Computed values

r2SCAN molecular dynamics gives one impact of a neutral 25 eV Ne atom on Cl/Si(100)-(2×1) (two Cl per dimer, one on each atom) (normal incidence, impact parameter 1.91 Å to Si (1.2 Å below the top) and 0.14 Å to another Si (2.5 Å below the top), slab at 0 K, depths below the host's highest atom, negative above it) (remark: one trajectory, not a mean) a gain in potential energy (at 0.8 fs) of 0.00 eV, a gain in potential energy (at 5 fs) of 0.07 eV, a gain in potential energy (at 9.3 fs) of 0.25 eV, a gain in potential energy (at 13.5 fs) of 0.37 eV, a gain in potential energy (at 17.7 fs) of 0.27 eV and a gain in potential energy (at 21.9 fs) of 0.34 eV.
r2SCAN molecular dynamics gives one impact of a neutral 25 eV Ar atom on initially bare monoclinic HfO2(-111), after adding 5.3 HF per nm² (normally incident, aimed 1.68 Å from H at depth 0.8 Å and 1.51 Å from O at depth 1.7 Å, substrate temperature 0 K, depths relative to the highest substrate atom, negative above it) (remark: the total energy wasn't well conserved; one trajectory, not a mean) a gain in potential energy (at 134.7 fs) of 9.35 eV and a gain in potential energy (at 296.7 fs) of 6.85 eV.
r2SCAN molecular dynamics predicts that the recoil ejection of MgF3 from the surface of fluorinated MgO(111), with 13.1 bridging F per nm² (kick along the outward normal to the group MgF3 as a whole with ligands that it shared with its neighbours, which has 3 Mg-O and 6 F-Mg bonds to the surface and whose Mg lies 0.96 Å below the highest atom, 0.91 nm² cell at 0 K, one trajectory after a recoil of 19.11 eV) has a gain in potential energy (at 8.02 fs) of 2.36 eV, a gain in potential energy (at 16.02 fs) of 5.38 eV, a gain in potential energy (at 25.92 fs) of 7.11 eV, a gain in potential energy (at 36.05 fs) of 7.45 eV, a gain in potential energy (at 47.77 fs) of 8.22 eV and a gain in potential energy (at 61.13 fs) of 11.82 eV.
r2SCAN molecular dynamics predicts that one impact of a neutral 35 eV Ar atom on β-Si3N4(0001), bare and reconstructed (0° incidence, targeted 0.1 Å from the highest atom, which is N, passing 0.10 Å from N level with the top and 1.47 Å from Si 0.6 Å under the top, 0 K slab, z positive into the surface from the host's highest atom) (remark: one trajectory, not a mean) has a gain in potential energy (at 32.8 fs) of 14.95 eV, a gain in potential energy (at 47.2 fs) of 14.23 eV, a gain in potential energy (at 109.6 fs) of 20.89 eV, a gain in potential energy (at 154.6 fs) of 14.43 eV, a gain in potential energy (at 216 fs) of 12.37 eV and a gain in potential energy (at 254.7 fs) of 11.10 eV.